Computed values

Task: estimate the HSE06 result for the (Ga_{Si} + Sc_{Si}) complex in 4H-SiC (4H polytype, charge -1, spin 1/2, on the hexagonal site of Si and the quasi-cubic site of Si, about Cs symmetry, nucleus: Si with 4 C at 1.87 to 1.89 Å, 4.51 Å from the atom with the most spin, mean of 2 alike).
Answer: ∫(ρ↑ − ρ↓) dV over the atom's Voronoi cell 0.008 electrons, p-orbital spin population in the atom's PAW sphere 0.004 electrons and d-orbital spin population in the atom's PAW sphere 0.002 electrons

Q: What does DD-PBE0 on HSE06 geometries give for the (Ba_{Hf} + v_{O}) complex in monoclinic HfO₂ [P2₁/c, monoclinic] (charge -1, spin 1/2, on the O site with 3 Hf at a mean 2.08 Å, about C1 symmetry, nucleus: Hf with 7 O at 2.03 to 2.26 Å, 3.5 Å from the atom with the most spin)?
A: The ∫(ρ↑ − ρ↓) dV over the atom's Voronoi cell is 0.007 electrons.